{"formula": "cubic ZrO2", "sg": "Fm-3m", "xc": "r²SCAN", "electron effective mass [electron masses]": 0.85}
{"formula": "Ge3 Si2 Sn3", "sg": "P3m1", "case": "+1% biaxial strain in the (11-20) plane, other dimensions held", "xc": "PBE", "density of states within about 0.2 eV of the Fermi level [states/eV per atom]": 0.065}
{"formula": "N2 Nb1 Zr1", "sg": "P-6m2", "case": "+3% biaxial strain in the (0001) plane", "xc": "r²SCAN", "volume [Å³ per atom]": 12}
{"formula": "ReSSe", "case": "sheet", "xc": "PBE", "remark": "doubtful", "height between the outermost atoms [Å]": 3.213, "lattice constant a [Å]": 3.255, "mean distance from the Re site to its 6 nearest neighbours [Å]": 2.475}